DFT results

zinc selenide (ZnSe)
functional: HSE06@PBE
calculated bandgap: 2.4 eV
measured: band gap = 2.82 eV (zincblende, direct)

zinc-blende CdS [F-43m], +2% biaxial strain in the (111) plane, other dimensions held
functional: DFT-LDA
calculated bandgap: 0.7 eV
measured: unstrained CdS (sphalerite, F-43m): band gap = 2.4 eV